Calculated properties

Na2Cd3Cl8 (R-3m) by a fit to the RPA's screening (on r2SCAN's bands) → inverse screening length 1.26 Å⁻¹
CdSc₂O₄ (No. 62) by a fit to the RPA's screening (on r2SCAN's bands) → inverse screening length 1.41 Å⁻¹
monoclinic ScOF (No. 14) by a fit to the RPA's screening (on r2SCAN's bands) → inverse screening length 1.46 Å⁻¹
Ca₂Pd₃O₈ (No. 166) by a fit to the RPA's screening (on r2SCAN's bands) → inverse screening length 1.36 Å⁻¹
La₂Sn₂O₇ (No. 14) by a fit to the RPA's screening (on r2SCAN's bands) → inverse screening length 1.32 Å⁻¹
Sc2Si2O7 (P21/c) by a fit to the RPA's screening (on r2SCAN's bands) → inverse screening length 1.43 Å⁻¹